Q: What does ωB97M-V//ωB97X-D3(BJ) give for electron-impact ion-pair formation from gas-phase CuCl(C₂H₄) producing CuCl⁻ and C₂H₄⁺ (remark: not checked against measurements; unsure, as CCSD(T) disagrees)?
A: The minimum energy thermochemically required for the reaction at 0 K is 10.52 eV.

Task: estimate the rev-vdW-DF2 result for BC adsorbed on Si-terminated PtSi(011) (axes b < a < c) (remark: the surface itself rearranges).
Answer: net charge of the adsorbed species by Bader analysis -1.12 e, adsorbate-induced work function change, one adsorbate per 1.58 nm² -0.07 eV and upper end of the adsorbate's harmonic vibrational spectrum 1273 cm-1

Q: What does HSE give for an N dangling bond (backed by two Si) near the interface of Si3N4 on Si(001) (1.6 Å into the amorphous Si3N4 from interface 1, total charge 0, reaction: N-H + H′2 → N-H′ + HH′) (remark: one path at one site in one model; an end point may not be fully relaxed; not checked against measurements)?
A: The initial-state energy relative to the isolated neutral passivated site and gas-phase H₂ is 0.66 eV and the EFS relative to isolated neutral passivated site + H₂(g) is 0.66 eV.

Q: What does transition-state theory on r²SCAN+rVV10 give for the reaction [C2H5O]* + HfI4 → I* + [C2H5O]HfI3 at a full inhibitor layer of ethanol (bound by EtOH → C2H5O* + ½ H2; 6.7 per nm²) on W (110), bare (surface cell area 1.48 nm², p = 10 Pa) (remark: not checked against measurements; a lower path may exist; from a constrained structure, not a true saddle; the separated products may be too high; with estimated vibrations)?
A: The log10 of the net turnover frequency in s⁻¹ at 150 °C, neglecting competing reactions is -2.0, the log10 of the net turnover frequency in s⁻¹ at 250 °C, neglecting competing reactions is -2.0 and the log10 of the net turnover frequency in s⁻¹ at 350 °C, neglecting competing reactions is -2.0.

Task: estimate the GGA-PBEsol result for Co2Al9 (P21/c) (r2SCAN structure, axes a < b < c).
Answer: resistivity times electron mean free path (same λ for all states, from the directional mean of the conductivity) 25.1 ×10⁻¹⁶ Ω m²

Task: estimate the r²SCAN result for N at the Σ5 (001) twist boundary in face-centred cubic Rh (1 solute atom per 0.72 nm²) (remark: this method missed its lab check).
Answer: energy change on moving the solute from an interstitial site in bulk Rh to the most stable segregation site -0.83 eV

Task: estimate the GGA-PBEsol result for 4-atom Mo nucleus on a Ti(0001) substrate (best structure from the search, no reaction with the substrate) (remark: the same calculation in r2SCAN+rVV10 missed its lab check; includes a change of the slab's own moment; rests on an intact structure that is metastable against reacting with the surface; the program warned about an electronic state; the slab's magnetism may be an artefact).
Answer: energy per atom to break the cluster up completely into isolated adatoms on the surface 0.58 eV and single-atom removal energy, referenced to an isolated adatom on the surface 0.93 eV

Task: estimate the r²SCAN+rVV10//rev-vdW-DF2 result for MoH₂_ads + H_ads → MoH_ads + H₂_ads on Mo₂N(001) (β phase, Mo/N-terminated) (remark: this method puts whole depositions too far uphill).
Answer: ΔE of reaction with adsorbates at infinite separation 0.91 eV

Q: What does r²SCAN-D4//ωB97X-D3(BJ) give for the gas-phase DEA reaction SOBr₂ + e⁻ → SOBr⁻ + Br (remark: not checked against measurements; a ground state's spin is unsure)?
A: The minimum energy thermochemically required for the reaction at 0 K is -0.23 eV.

Task: estimate the rev-vdW-DF2 result for the reaction H2* → 2 H* on Al/Sc-terminated Al3Sc(111) precovered with 13.8 N per nm² (1.16 nm² surface supercell) (remark: this method missed its lab check on clean surfaces' barriers; the surface itself rearranges; counts from the reactant's rearranged layer; the layer is metastable; it binds differently on the clean surface).
Answer: change in apparent activation energy relative to the clean surface, both measured from the gas phase 0.47 eV

Task: estimate the transition-state theory on rev-vdW-DF2//r²SCAN+rVV10 result for the reaction [C6H17N2Si]* + HfCl4 → Cl* + [C6H17N2Si]HfCl3* at a full inhibitor layer of bis(dimethylamino)dimethylsilane (bound by SiMe2(NMe2)2 → SiC6H17N2* + ½ H2; 0.7 per nm²) on bare Co(0001) (1.47 nm² cell, gas at 10 Pa) (remark: not checked against measurements; from a constrained structure, not a true saddle; other bonds change too; the product can fall back, so it assumes a further step that takes 1 s; with estimated vibrations).
Answer: log10 of the net turnover frequency in s⁻¹ at 150 °C, neglecting competing reactions -5.9, log10 of the net turnover frequency in s⁻¹ at 250 °C, neglecting competing reactions -4.0 and log10 of the net turnover frequency in s⁻¹ at 350 °C, neglecting competing reactions -3.2

Task: estimate the RPBE result for MoP (P6̄m2) (WC-type, uniaxial tension along [21̄1̄0], other stress components relaxed).
Answer: true stress σ at a tensile strain of 15% 21.1 GPa, true stress σ at a tensile strain of 17.5% 21.0 GPa, true stress σ at a tensile strain of 20% 21.0 GPa, true stress σ at a tensile strain of 22.5% 20.9 GPa and true stress σ at a tensile strain of 25% 14.6 GPa

Task: estimate the PBEsol on r²SCAN geometries result for Nb substituted at the Ti position in non-crystalline TiN (averaged over the different sites) (remark: not checked against measurements; a learned potential made the glass; sites were chosen for an easy hop of the host's atom).
Answer: ΔE‡ for the hop into a neighboring Ti vacancy 2.22 eV

Q: What does HSE06 on r²SCAN geometries give for an O atom (bonded to 1 In, 1 Ga and 2 Zn at 1.84 to 2.21 Å) in amorphous In-Ga-Zn oxide (In:Ga:Zn = 5:1:6) (defect-free, quenched sample 2) (remark: such values missed their lab check; a learned potential made the glass)?
A: The ¹⁷O C_Q is -3.04 MHz.

Q: What does r²SCAN+rVV10 give for HCl on the dehydroxylated, siloxane-bridged α-quartz SiO₂(0001) surface (coverage 0.70 × 10¹⁴ cm⁻², molecular state)?
A: The surface deformation energy is 0.00 eV, the ΔE_def of the adsorbate is 0.00 eV, the ΔE_int of the deformed adsorbate and slab is -0.21 eV, the nonlocal dispersion component of E_ads is -0.09 eV, the adsorption-induced change in zero-point energy is 0.03 eV and the highest normal-mode wavenumber of the adsorbate in the harmonic approximation is 2915 cm-1.

Task: estimate the r²SCAN result for an O atom (bonded to 2 In, 1 Ga and 1 Zn; 2.93 Å from the defect) at an O vacancy holding one H (charge -1; as H on metal; the missing O was bonded to 1 In, 1 Ga and 1 Zn; nearest metals Zn at 2.0 Å, In at 2.1 Å, Ga at 2.2 Å, Ga at 2.6 Å and Ga at 2.9 Å) in amorphous InGaZnO4 (remark: such values missed their lab check; a learned potential made the glass; it may ionize in a larger cell; metals trap two of the electrons, and in HSE06 such forms are almost never as stable as charge +1; the sign means little, as η is near 1).
Answer: ¹⁷O C_Q -2.59 MHz and electric-field-gradient (EFG) asymmetry η 0.90

Q: What does PBEsol ΔSCF on r²SCAN+rVV10 geometries give for a C atom (bonded to 3 H and C) of intact adsorbed EtOH on bare CoSi2(111), ending in a Si-Co-Si trilayer (coverage 0.91 per nm²) (remark: its lab check passed, but had no case like this; the hole is probably overscreened in this small cell)?
A: The C 1s XPS peak position on a Fermi-referenced binding-energy scale calibrated with one measured line is 285.53 eV.

Q: What does PBE0-D3(BJ) give for gaseous ReCp(C2Me2)(CO)2 (C2Me2: 2-butyne)?
A: The minimum Re-C distance from the central atom to a ligand is 1.891 Å, the longest Re-C bond length, centre to ligand is 2.329 Å, the intrinsic atomic orbital charge on the central Re is 0.69 e and the Bader partial charge on the Re centre is 1.24 e.

Q: What does r²SCAN ΔSCF on r²SCAN+rVV10 geometries give for an O atom (bonded to C, and to Hf of the surface) of intact adsorbed butanal on (1̄11)-oriented monoclinic HfO₂ after surface hydroxylation (2.3 × 10¹⁴ terminal and 2.3 × 10¹⁴ bridging OH groups/cm²) (surface coverage 0.76 nm⁻²) (remark: its lab check passed, but had no case like this; a bond of the surface opens)?
A: The O 1s XPS binding energy referred to the vacuum level of the surface before adsorption and calibrated to a single measured peak is 535.65 eV, the binding energy offset of the oxygen 1s photoemission peak from the substrate's own peak is 0.45 eV, the initial-state component of the O 1s binding energy shift with respect to the substrate line is -0.32 eV and the final-state relaxation term in BE(O 1s) − BE(substrate O 1s) is 0.77 eV.

Q: What does transition-state theory on rev-vdW-DF2//r²SCAN+rVV10 give for the reaction RuCp2 → C10H9Ru* + H* (by C-H scission; RuCp2 = bis(cyclopentadienyl)ruthenium) at a full inhibitor layer of acetylacetone (enol) (bound by Hacac → C5H7O2* + ½ H2; 2.7 per nm²), less one molecule per cell, on Cu (111), bare (surface cell area 1.48 nm², p = 10 Pa) (remark: not checked against measurements; the inhibitors move aside, over an unknown barrier; with estimated vibrations)?
A: The Arrhenius activation energy for reaction from the adsorbed state (250 °C) is 1.32 eV, the decadic logarithm of the rate coefficient in s⁻¹ for reaction out of the adsorbed state at 250 °C is 0.0, the lg(k_rev/s⁻¹), T = 250 °C is 4.9 and the log10 γ (γ = reaction probability per collision) at 250 °C is -9.3.

Q: What does PBE0-D3(BJ)//ωB97X-D3(BJ) give for the precursor complex in the gas-phase ligand metathesis of Ta(CH₃)₃Cl₂ with AlH₃ giving TaH(CH₃)₂Cl₂ and AlH₂(CH₃) (multiplicity: singlet) (remark: not checked against measurements)?
A: The 298 K enthalpy referenced to the isolated reactants is -90.3 kJ/mol.

Task: estimate the HSE06 ΔSCF result for an Al atom (bonded to 3 O at 1.75 to 1.83 Å and 1 Al at 2.54 Å; 1.5 Å from the defect's centre; 3.1 Å into the amorphous Al2O3 from the interface at the N face (000-1) of Al0.25Ga0.75N) at an O vacancy (charge 0; 2.9 Å into the amorphous Al2O3 from the interface at the N face (000-1) of Al0.25Ga0.75N) in a stack of Al₂O₃ layer on the (0001) surface of Al₀.₂₅Ga₀.₇₅N (remark: atoms' shifts narrowly missed their lab check; one small model of the interface; the glass has partly ordered; the frozen core made Al's shifts 12% off in test molecules; includes this model's interface dipole).
Answer: ΔBE(Al 2p) vs. the interior average of defect-free Al₀.₂₅Ga₀.₇₅N 0.20 eV

Task: estimate the r²SCAN+rVV10 result for Gd-substituted polar orthorhombic Hf₀.₅Zr₀.₅O₂ with Gd on 6.25% of cation sites and 1.56% of the O sites vacant to compensate it ((001) layer biaxially strained by +2%, one Hf₁₅Zr₁₅Gd₂O₆₃ quasirandom cell, no configurational averaging) (remark: not checked against measurements).
Answer: one third of the trace of the static dielectric tensor at fixed strain 25.4, out-of-plane static dielectric constant at fixed strain 26.8, direction-averaged optical permittivity 4.82, clamped static relative permittivity along a (long axis) 21.3, b-axis static k value at fixed strain 28.1 and ε33^S (static, polar axis c) 26.8

Q: What does r²SCAN+rVV10//rev-vdW-DF2 give for the O-transfer step from adsorbed CH₃O to the Ru(0001) surface, CH₃O* → CH₃* + O* (remark: the same calculation in rev-vdW-DF2 missed its lab check)?
A: The activation barrier relative to the adsorbed reactant is 1.35 eV.